At the HISS level, N on Si's site near the interface of SiO2 on Si0.75Ge0.25(001) strained to Si (2.4 Å into the Si0.75Ge0.25 from interface 1) (remark: one site in one model; includes a wider rearrangement of the stack; the same calculation in HSE06 missed its lab check) shows a thermodynamic charge transition level ε(+1/0) referenced to the Si₀.₇₅Ge₀.₂₅ valence band maximum of 0.03 eV and a thermodynamic charge transition level ε(0/-1) referenced to the Si₀.₇₅Ge₀.₂₅ valence band maximum of 0.95 eV.